Simulation summary

Compound & Symmetry & Case & Theory & Remark & Result \\
\hline
D03 Mg$_3$Y & - & - & r2SCAN & - & phonon-limited resistivity at 300 K 14 μΩ cm \\
tungsten diarsenide & C2/m & +1% biaxial strain in the (001) plane & r2SCAN & - & density of states within about 0.2 eV of the Fermi level 0.392 states/eV per atom; energy relative to the unstrained cell 3.126 meV/atom; mean in-plane stress, positive in tension 2.722 GPa \\
CsRbZnTe & F-43m & - & r2SCAN & - & lowest optical phonon at the zone centre (negative if imaginary) 41.05 cm⁻¹; mean electronic relative permittivity 5.751; long-wavelength refractive index (mean over directions) 2.398; birefringence (extraordinary less ordinary index) 0.000 \\
Co$_2$FeAl & P4/mmm & - & PBEsol & without LO-TO splitting & highest zone-center phonon frequency 380 cm-1 \\